Compound & Symmetry & Case & Method & Result & measured \\
\hline
CdAl4P4Se & R3m & - & r2SCANh & net magnetic moment μ 0.00 μ_B/atom & - \\
La$_{4}$Ge$_{2}$Bi & #122 & - & DFT (r2SCAN) & ΔH$_{f}$ -1.01 eV atom⁻¹ & - \\
Li3NbS4 & P-43m & - & hybrid DFT (HSE06) & calculated direct band gap 4.06 eV & - \\
zirconium digermanide (ZrGe$_{2}$) & #63 & - & DFT (PBEsol) & net magnetic moment μ 0.00 μ_B/atom & - \\
MoPd3 & Pmmn & - & DFT (r2SCAN) & electrical resistivity of a square nanowire 8 nm wide at 300 K (r2SCAN, with any SOC correction) 10.7 μΩ-cm; Drude relaxation time at 300 K (r2SCAN, with any spin-orbit correction) 15.0 fs; electrical resistivity due to phonon scattering at 77 K in the Ziman approximation, using r2SCAN with any correction for spin-orbit interaction 2.55 μΩ-cm; plasma energy ħω_p calculated with r2SCAN, including any SOC shift 4.37 eV; phonon-limited TCR at 300 K (r2SCAN, including any SOC correction) 0.363 % per K; r2SCAN electrical resistivity anisotropy ratio (max/min, including any SOC correction) 5.79 & - \\
F$_{9}$K$_{5}$Th & Cmc2$_{1}$, #36 & - & r2SCAN+rVV10 & calculated density 3.87 g cm⁻³; decomposition energy (negative if stable) 7 meV atom⁻¹; cohesive energy E$_{c}$ 4.80 eV atom⁻¹ & density 3.66 g/cm³ (single crystal, calculated from X-ray cell, X-ray diffraction) \\
MgGe2O5 & Pbam & - & DFT (r2SCAN) & ΔH$_{f}$ -2.09 eV atom⁻¹ & - \\
bismuth selenide (Bi$_{2}$Se$_{3}$) & #166 & - & Boltzmann equation in r2SCAN+rVV10 & proportion of κ$_{L}$ due to wave-like phonon tunnelling at 300 K (Boltzmann equation, r2SCAN) 7.00 %; lattice thermal conductivity anisotropy ratio κ$_{max}$/κ$_{min}$ at 300 K (BTE, r2SCAN) 3.34; r2SCAN BTE phonon thermal conductivity κ$_{ph}$ in the direction of poorest heat conduction at 300 K 0.80 W/m-K; mean ratio of phonon line width to phonon frequency at 300 K (DFT-BTE, r2SCAN) 3.60 %; average lattice thermal conductivity at 300 K (r2SCAN+rVV10) 2.04 W/m-K & thermal conductivity 0.024 W/(cm K) (298 K, lattice part) \\
eta2-CuAl & - & - & phonons alone in r2SCAN, at 300 K & r2SCAN electron mean free path at 300 K, including any spin-orbit correction 26.8 nm; ρ$_{ph}$(300 K) 4.79 μΩ-cm & resistivity 11.4 μΩ cm \\
ZrNi3Ge2 & C2/m & - & DFT (r2SCAN) & calculated density 8.25 g cm⁻³; decomposition energy (negative if stable) 16 meV atom⁻¹; cohesive energy E$_{c}$ 5.11 eV atom⁻¹; N(E$_{F}$) 0.51 per eV per atom & - \\
Ti$_{2}$SnO$_{6}$ & #136 & - & an optimally tuned hybrid with spin-orbit coupling & calculated band gap 3.49 eV & - \\
Mn3Co4Ge6 & Cmm2 & - & DFT (r2SCAN) & largest atom-resolved magnetic moment 4.00 μ_B; saturation magnetic polarisation J$_{s}$ 0.70 T; abs(P(E$_{F}$)) 16 %; FM stabilisation energy against the most favourable competing order 8 meV per magnetic atom & - \\
Zn2SiSe4 & I-4 & temperature: 300 & Boltzmann equation in r2SCAN+rVV10 & lattice thermal conductivity (κ$_{xx}$ + κ$_{yy}$ + κ$_{zz}$)/3 at 300 K (r2SCAN, BTE) 7.41 W/m-K; r2SCAN BTE phonon thermal conductivity κ$_{ph}$ in the direction of poorest heat conduction at 300 K 6.31 W/m-K; lattice thermal conductivity anisotropy ratio κ$_{max}$/κ$_{min}$ at 300 K (BTE, r2SCAN) 1.26; mean ratio of phonon line width to phonon frequency at 300 K (DFT-BTE, r2SCAN) 0.80 %; proportion of κ$_{L}$ due to wave-like phonon tunnelling at 300 K (Boltzmann equation, r2SCAN) 1.00 % & - \\
CsSH & I4/m & (211) surface & DFT (r2SCAN) & specific surface energy 0.17 J m⁻² & - \\
Y4BiS2 & Cmcm & (001) surface & DFT (r2SCAN) & workfunction 3.31 eV & - \\
Hf2Mn3Ir & R-3m & - & DFT (r2SCAN) & incompressibility 139 GPa & - \\